When nickel at the iridium position in monoclinic Ba$_{2}$Ir$_{2}$BSn$_{2}$ [C2/m] (1 in 8) is calculated with HSE06 hybrid DFT, the substitution energy is 0.99 eV.

We ran optB88-vdW on tetragonal HfSb$_{2}$(101) [I4/mcm] (4.5 Å film) and found that its density of states within about 0.2 eV of the Fermi level is 0.747 states/eV per atom.